| Compound | Space group | Method | Remark | Formation energy [eV per atom] |
|---|---|---|---|---|
| HfTiCN | No. 51 | DFT-PBEsol | - | -1.22 |
| HgMn3SeTe3 | No. 156 | PET-OMat-S (machine-learned potential) | not the ground state | -0.16 |
| RbLiBr2 | R-3m | PET-OMat-S (machine-learned potential) | - | -1.69 |
| Ru3CdAl4 intermetallic | No. 47 | DFT (r2SCAN) | - | -0.52 |
| GaAl3N2P2 | P3m1 | DFT (r2SCAN) | - | -0.63 |
| LaAgSn intermetallic | No. 216 | hybrid DFT (HSE06) | doubtful: it includes the strain energy of another functional's geometry | -0.68 |
| NbIr2Cu intermetallic | No. 123 | DFT (r2SCAN) | - | -0.39 |
| BaPtCuGe2 (barium platinum copper germanide) | No. 119 | r²SCAN+SOC | - | -0.54 |
| CsRbSr2P2 (cesium rubidium strontium phosphide) | No. 99 | DFT (LDA) | - | -0.77 |
| BaPbW2O8 (barium lead tungsten oxide) | No. 119 | hybrid DFT (HSE06) | - | -2.26 |
| Ag3PS2Te2 | No. 5 | DFT (r2SCAN) | - | -0.13 |
| Ca3CdRu2Zn6 intermetallic | No. 160 | DFT (r2SCAN) | - | -0.24 |